{"compound": "BeGaAlSiN4", "space_group": "Pc", "system": "(110) face", "method": "r²SCAN", "remark": "may be polar", "surface energy [J/m²]": 2.19}
{"compound": "Cu2MgI4", "space_group": "I-42m", "system": "(001) face", "method": "r2SCAN+rVV10", "surface energy [J/m²]": 0.31}
{"compound": "LaScO3", "space_group": "R3c", "system": "(10-14) surface", "method": "r²SCAN", "surface energy [J/m²]": 1.36}
{"compound": "Cs3AsS4", "space_group": "Pnma", "system": "(100) surface", "method": "r2SCAN+rVV10", "surface energy [J/m²]": 0.34}